{"formula": "Cd3Hg5S6Se2", "sg": "P3m1", "xc": "HLE17", "hole mass (harmonic mean over directions) [m_e]": 0.266}
{"formula": "trigonal CsScBiH", "sg": "P3m1", "xc": "r2SCAN+D3(BJ)-ATM", "remark": "doubtful", "hole mass (harmonic mean over directions) [m_e]": 2.209}
{"formula": "monoclinic Zn2HfO4", "sg": "C2/m", "xc": "DFT (PBEsol)", "hole mass (harmonic mean over directions) [m_e]": 0.908, "shear modulus (Hill average) [GPa]": 45.01, "Young's modulus (Hill average) [GPa]": 119.3, "Poisson's ratio (Hill average)": 0.325, "longitudinal speed of sound in a polycrystal [km/s]": 4.991}
{"formula": "monoclinic ordered Zn0.75Cd0.25Se0.25S0.5Te0.25", "sg": "Cm", "xc": "DFT (r2SCAN)", "hole mass (harmonic mean over directions) [m_e]": 0.328, "highest zone-centre vibration of the computed cell [cm⁻¹]": 298.5, "energy of mixing from Zn4SeS2Te and Cd4SeS2Te in the Cm structure [meV/atom]": -15.89}
{"formula": "monoclinic Ag3Sb11", "sg": "Cm", "xc": "TM", "remark": "doubtful", "hole mass (harmonic mean over directions) [m_e]": 0.285}
{"formula": "rhombohedral Ba2TiSnS6", "sg": "R-3", "xc": "DFT (LDA)", "hole mass (harmonic mean over directions) [m_e]": 0.437, "shear modulus (Hill average) [GPa]": 23.33, "Young's modulus (Hill average) [GPa]": 63.50, "highest zone-centre vibration of the computed cell [cm⁻¹]": 379.1, "Poisson's ratio (Hill average)": 0.361, "longitudinal speed of sound in a polycrystal [km/s]": 4.823}
{"formula": "trigonal Cs2LiAlH6", "sg": "P-3m1", "xc": "WC", "hole mass (harmonic mean over directions) [m_e]": 1.061}
{"formula": "rhombohedral ScZn3AlO6", "sg": "R3m", "xc": "DFT (PBEsol)", "hole mass (harmonic mean over directions) [m_e]": 1.080, "shear modulus (Hill average) [GPa]": 57.23, "Young's modulus (Hill average) [GPa]": 154.3, "elastic constant C11 [GPa]": 251.5, "elastic constant C12 [GPa]": 132.2}